DFT results

At the r2SCAN meta-GGA level, the S–Sr complex (S_{O}–Sr_{Hf}) in baddeleyite-type hafnium dioxide shows a (2+/0) charge transition level above the VBM of 1.28 eV and a (0/2-) charge transition level above the VBM of 1.82 eV.